1. SnGe2O5 (space group P-1): r²SCAN+rVV10 theoretical bandgap 1.8 eV
2. monoclinic GeO$_3$Y (space group Cc, #9): r²SCAN theoretical bandgap 3.5 eV
3. triclinic Au$_5$MoP$_4$ (space group P$\bar{1}$, #2): r²SCAN+rVV10 theoretical bandgap 0.0 eV
4. monoclinic BaGa$_2$MoS$_6$ (space group P2$_1$, #4): r²SCAN theoretical bandgap 0.5 eV
5. orthorhombic GeMnO$_4$ (space group Pmn2$_1$, #31): r²SCAN theoretical bandgap 1.5 eV
6. monoclinic DyO$_{12}$V$_8$ (space group C2/c, #15): r²SCAN+U (remark: 4f levels left out) theoretical bandgap 0.2 eV
7. MgBeB4C4 (space group Cm): HSE theoretical bandgap 1.1 eV
8. YInN2 (space group P3m1): r²SCAN theoretical bandgap 0.0 eV